Computed values

When N on O's site in alpha-Al2O3 in R-3c (charge 0, spin 1/2, about C2 symmetry, nucleus: Al with 5 O at 1.84 to 2.02 Å and 1 N at 2.02 Å, 2.02 Å from the atom with the most spin, mean of 2 alike) is calculated with DD-PBE0 on HSE06 geometries (remark: the sign means little, as η is near 1), the ²⁷Al CQ is -2.97 MHz.

We ran HSE on a substitutional P impurity at the N site in 2H-aluminum nitride (charge +3, spin 1/2, about C1 symmetry, nucleus: Al with 3 N at 1.83 to 1.85 Å and 1 P at 2.51 Å, 2.51 Å from the atom with the most spin) (remark: a lower, rearranged state exists) and found that its ²⁷Al CQ is 21.7 MHz, its asymmetry parameter η is 0.18, its site spin magnetisation (Voronoi-cell integration) is 0.061 electrons, its p-orbital spin population in the atom's PAW sphere is 0.014 electrons and its integrated d spin density inside the atomic PAW sphere is 0.009 electrons.